DFT results

* PdAuSn2(11-20) surface (P-3m1), 4.2 Å film: PBEsol surface energy γ 0.84 J/m²
* MoReS4 (Pm): PET-OMat-S (machine-learned potential) (remark: doubtful: it includes the strain energy of another functional's geometry) ΔE_f -0.59 eV/atom
* TiSnS2Te2 (P3m1): r2SCAN+D3(BJ) lattice parameter a 3.732 Å, lattice constant c 12.78 Å
* Cd3SSe2 (P-3m1): LDA (VWN) (remark: doubtful) DOS near E_F (about ±0.4 eV) 0.170 states/eV per atom
* InSb, film, in (110) orientation,, about 9 Å thick, with As for the outermost Sb: PBEsol+D3(BJ) electron affinity χ 4.10 eV
* L10 NiPt(110) surface (P4/mmm), 7.6 Å film: LDA DOS near E_F (about ±0.2 eV) 1.826 states/eV per atom, spin polarization around the Fermi energy -29.95 %, maximum local spin moment 0.569 μB
* Mo4GaS8 (F-43m), (001) surface, 4.8 Å film: PBEsol DOS near E_F (about ±0.2 eV) 0.367 states/eV per atom, spin polarization around the Fermi energy 3.07 %, maximum local spin moment 0.091 μB
* Ta(001) surface (Im-3m), 13.1 Å film: PET-MAD-S 1.6 (machine-learned potential) surface energy γ 2.80 J/m² [expt.: Ta (bcc, Im-3m): mean surface energy 2.9 J/m² (best value, extrapolated to 0 K)]
* InAlN2 (P3m1): PBEsol lattice parameter a 3.315 Å, lattice constant c 10.85 Å
* SnSiGe2 (P3m1), (11-20) surface, 6.2 Å film, hydrogen-capped: PBE electron affinity χ 3.19 eV
* Ti2Rh (I4/mcm), silver substitutional on rhodium (Ag_Rh), 25% Ag: WC DOS near E_F (about ±0.4 eV) 1.580 states/eV per atom
* NbWSi4 (C2/m), (100) surface, 12.1 Å film: rev-vdW-DF2 work function Φ 4.41 eV